DFT results

transition-state theory on r²SCAN+rVV10 gives the reaction Si-Si + H2 → Si-H + H-Si of one molecule with one Si-Si bond in hydrogenated amorphous SiC with 42 atomic percent hydrogen (simulated as Si40C44H60) (breaking one 2.4 Å bond picked to give a low-energy transition state, where the target Si bonds to 3 C and 1 Si and the outgoing Si to 3 C and 1 Si, making angles of 96°, 101° and 118° with the bond being broken) (remark: not checked against measurements; the glass is a bond-switching model; other bonds change too; may be several orders of magnitude too high; the highest of 2 saddles; no tunnelling or back reaction) a log₁₀ of the elementary-step rate constant in s⁻¹ once the molecule has reached the bond, at 25 °C of -25.1 and a decadic logarithm of the rate in s⁻¹, normalised per bond, with the dissolved molecules in equilibrium with 1 bar of gas at 25 °C of -27.5.
transition-state theory on CCSD(T)//PBE0-D3(BJ) with Lindemann falloff predicts that the gas-phase reaction SiF2I2 → SiF2 + I2 (remark: the same calculation in ωB97M-V missed its lab check on main-group rates) has a log10(k_uni/s⁻¹) at 300 °C, 100 Pa N2 buffer gas of -16.8.
transition-state theory on ωB97M-V//PBE0-D3(BJ) with Lindemann falloff gives the gas-phase reaction SiH3N(C(CH3)(NCH3))(CH3) → SiHN(C(CH3)(NCH3))(CH3) + H2 (remark: this method missed its lab check on main-group rates) a log10(k_uni/s⁻¹) at 300 °C, 100 Pa N2 buffer gas of -8.5.
transition-state theory on ωB97M-V//PBE0-D3(BJ) with Lindemann falloff predicts that the gas-phase reaction Al(C2H5)2F → AlH(C2H5)F + C2H4 (remark: this method missed its lab check on main-group rates) has a log10(k_uni/s⁻¹) at 300 °C, 100 Pa N2 buffer gas of -0.8.
transition-state theory on ωB97M-V//PBE0-D3(BJ) with Lindemann falloff predicts that the gas-phase reaction Al(dmap)(CH3)2 → Al(CH3N(CH3)CH2CH(CH2)O)(CH3) + CH4 (dmap: 1-dimethylamino-2-propoxide) (remark: this method missed its lab check on main-group rates) has a log10(k_uni/s⁻¹) at 300 °C, 100 Pa N2 buffer gas of -13.6.
BEEF-vdW + harmonic transition-state theory on rescaled rev-vdW-DF2 geometries and vibrations predicts that near-surface diffusion of B deeper into Al/Sc-terminated Al3Sc(111) (B areal density 1.1 nm⁻², from the energetically preferred site in the top 2.15 Å to that 2.15–4.3 Å below the surface) (remark: not checked against measurements; a host atom moved far off its site) has a common logarithm of the first-order rate constant (s⁻¹) at 200 °C of -7.8, a common logarithm of the first-order rate constant (s⁻¹) at 300 °C of -4.3 and a common logarithm of the first-order rate constant (s⁻¹) at 400 °C of -1.8.
transition-state theory on r²SCAN+rVV10 gives the reaction Hf-O + H2O → Hf-OH + H-O of one molecule with one Hf-O bond in amorphous HfSiO4 (at one 2.1 Å bond picked for a low transition state, with the attacked Hf bonded to 5 O, and the leaving O to 3 Hf at angles of 97° and 108° to the bond) (remark: not checked against measurements; a learned potential made the glass; the search is unsure in glasses with a metal; the attacked bond doesn't fully break; no tunnelling or back reaction) a log₁₀ of the elementary-step rate constant in s⁻¹ once the molecule has reached the bond, at 400 °C of 10.2, a decadic logarithm of the rate in s⁻¹, normalised per bond, with the dissolved molecules in equilibrium with 1 bar of gas at 400 °C of 10.2, a log₁₀ of the elementary-step rate constant in s⁻¹ once the molecule has reached the bond, at 900 °C of 11.4 and a decadic logarithm of the rate in s⁻¹, normalised per bond, with the dissolved molecules in equilibrium with 1 bar of gas at 900 °C of 8.8.
transition-state theory on r²SCAN+rVV10 predicts that the reaction Si-N + HF → Si-F + H-N of one molecule with one Si-N bond in amorphous Si52N56H16 (a model of Si-rich SiN:H at 13 at.% H concentration) (at a typical 1.75 Å bond making Si–N–Si angles of 118° and 127°, target Si bonded to 4 N, leaving N to 3 Si) (remark: not checked against measurements; the glass is a bond-switching model; may be several orders of magnitude too high; the attacked bond doesn't fully break; a higher saddle may lie on the way; no tunnelling or back reaction) has a log₁₀ of the elementary-step rate constant in s⁻¹ once the molecule has reached the bond, at 25 °C of -15.6 and a decadic logarithm of the rate in s⁻¹, normalised per bond, with the dissolved molecules in equilibrium with 1 bar of gas at 25 °C of -15.6.